Within r²SCAN, SrLaCrTcO6 in R3 is found to have a magnetic moment of 0.0 μB/atom.
MgCuLiS2 in P3m1, trigonal was studied in r2SCANh, where its magnetic moment equals 0.0 μB/atom.
Within PBE, Na4OI2 in I4/mmm, tetragonal is found to have a magnetic moment of 0.0 μB/atom.
Within r²SCAN, ThCo2Si2 in I4/mmm is found to have a magnetic moment of 0.3 μB/atom.
Within r2SCAN+U, CrMn2NaO6 in P63/mcm, hexagonal (remark: the magnetic order is undecided) is found to have a magnetic moment of 0.9 μB/atom.
Within HSE06, alpha-manganese(II) selenide in Fm-3m, cubic is found to have a magnetic moment of 0.0 μB/atom.
Within r²SCAN, HgNaSb in P4/nmm, tetragonal is found to have a magnetic moment of 0.0 μB/atom.
Within r²SCAN, BiPb2CsO6 in C2/m, monoclinic is found to have a magnetic moment of 0.0 μB/atom.
HgSrO2 in R-3, rhombohedral was studied in r²SCAN, where its magnetic moment equals 0.0 μB/atom.
Pd3Cs3S4 in Cmmm, orthorhombic was studied in r²SCAN, where its magnetic moment equals 0.0 μB/atom.
Ba2OI2 in Ibam, orthorhombic was studied in PBE, where its magnetic moment equals 0.0 μB/atom.
Within r2SCAN+D3, carbon (C) in Fmmm, orthorhombic is found to have a magnetic moment of 0.0 μB/atom.
ordered PtSn0.5Si0.5 in P21/c, monoclinic was studied in r²SCAN, where its magnetic moment equals 0.0 μB/atom.
Within r²SCAN, InZnON in Pmn21, orthorhombic is found to have a magnetic moment of 0.0 μB/atom.
Li2Mn5Al5 in P4/mmm was studied in r²SCAN, where its magnetic moment equals 0.3 μB/atom.
Within PBE, GdPt2Pb in P63/mmc is found to have a magnetic moment of 0.0 μB/atom.